With PBEsol, we obtain for Ga2Y (P6/mmm, no. 191) (on the lattice of YSi2) (remark: without LO-TO splitting) a highest phonon wavenumber at q = 0 (without LO–TO splitting) of 305 cm⁻¹.